Calculated properties

A two-dimensional crystal of nickel(IV) oxide (-1.5% biaxial strain in its plane) was studied in GGA-PBEsol, where its ionization potential equals 8.2 eV.